Calculated properties

Task: estimate the hybrid DFT (HSE06) result for MgTlF3 (space group Pm-3m) (at 8 GPa).
Answer: computed E<sub>gap</sub> 5.10 eV

Q: What does GW (G0W0 from PBEsol) give for NaAgF2 (space group C2/m)?
A: The computed E<sub>gap</sub> is 4.02 eV.